1. AuGaO2 (#166): DFT-HSE06 net magnetic moment 0.00 μB/atom
2. K2As3 (Fmmm): DFT-PBE net magnetic moment 0.00 μB/atom
3. Lu2YIr (#62): DFT-r2SCAN net magnetic moment 0.00 μB/atom
4. hafnium nitride bromide (#59): DFT-PBE net magnetic moment 0.00 μB/atom
5. RbBi2 (P63/mmc): DFT-PBE net magnetic moment 0.00 μB/atom
6. Ti8Sn (#63): DFT-PBE net magnetic moment 0.00 μB/atom
7. PbZnTeO6 (P42nm): r2SCAN+rVV10 net magnetic moment 0.00 μB/atom
8. Ca2ZnAl3 (#166): DFT-r2SCAN net magnetic moment 0.00 μB/atom
9. Cs2BF3(BF4)2 (#5): DFT-PBEsol net magnetic moment 0.00 μB/atom
10. LiFe5O8 (R3m): r2SCAN+U net magnetic moment 0.71 μB/atom; vs experimental value: Li0.5Fe2.5O4 (alloy, spinel): saturation moment per atom = 0.371 μB (0 K)
11. SrPdSn3 (I4mm): DFT-r2SCAN net magnetic moment 0.00 μB/atom
12. RbAuCl2 (#140): r2SCAN+rVV10 net magnetic moment 0.00 μB/atom
13. NaGd2IrS2 (#164): DFT-r2SCAN net magnetic moment 0.00 μB/atom
14. CdBe3S4 (#215): HSEsol net magnetic moment 0.00 μB/atom
15. K2AgTaSe4 (#70): DFT-r2SCAN net magnetic moment 0.00 μB/atom
16. Li3U4O12 (#146): DFT-r2SCAN (remark: the magnetic order is undecided) net magnetic moment 0.05 μB/atom
17. KCuMnF6 (#113): DFT-PBE net magnetic moment 0.00 μB/atom
18. Ta2S (P4/nmm): r2SCAN+rVV10 net magnetic moment 0.00 μB/atom
19. SrCaCu2P2 (P-3m1): DFT-HSE06 net magnetic moment 0.00 μB/atom
20. Li3CoCr3O8 (#166): r2SCAN+U (remark: the magnetic order is undecided) net magnetic moment 0.00 μB/atom
21. NaLuO2 (#166): DFT-HSE06 net magnetic moment 0.00 μB/atom
22. KBaAs (#129): DFT-PBE net magnetic moment 0.00 μB/atom
23. LiCuFe2O4 (#6): r2SCAN+U net magnetic moment 0.00 μB/atom
24. Sr2NiMnO6 (#225): r2SCAN+U net magnetic moment 0.30 μB/atom